Formula, Symmetry, Functional, Birefringence, Refractive index
BaPbF4, "R-3m, no. 166", "HSE06, of the electrons alone, at long wavelengths", 0.011, 1.607
K2TeI2Cl4, "C2/m, no. 12", "r2SCAN, of the electrons alone, at long wavelengths", 0.311, 1.932